Simulation summary

Task: estimate the r2SCAN result for the (100) surface of HfIrGe (Pnma) (12.9 Å slab).
Answer: surface formation energy 2.0 J/m2

Q: What does HSE06 give for the (100) surface of copper(II) niobate (P-1) (10.9 Å slab) (remark: not the ground state)?
A: The surface formation energy is 0.7 J/m2.

Task: estimate the r2SCAN result for the (101) surface of W5RuPt4 (P4/mmm) (10.8 Å slab).
Answer: surface formation energy 3.0 J/m2

Task: estimate the HISS result for the (100) surface of Sr4CaS5 (I4/mmm) (4.2 Å slab) (remark: doubtful: it includes the strain energy of another functional's geometry).
Answer: surface formation energy 0.8 J/m2

Task: estimate the PET-OMAD-S (machine-learned potential) result for the (110) surface of Sr4RhAg (C2/c) (14.3 Å film).
Answer: surface formation energy 0.3 J/m2

Task: estimate the r2SCAN+SOC result for the (11-20) surface of Rh3Cu (P-6m2) (6.7 Å slab) (remark: doubtful: it includes the strain energy of another functional's geometry).
Answer: surface formation energy 2.4 J/m2

Task: estimate the vdW-DF-cx result for the (0001) surface of Ta3Mo4 (R-3m) (19.5 Å film) (remark: doubtful: it includes the strain energy of another functional's geometry).
Answer: surface formation energy 3.9 J/m2

Q: What does r2SCAN+D3(BJ) give for the (001) surface of LiTiSi2O6 (C2/c) (9.9 Å film)?
A: The surface formation energy is 1.9 J/m2.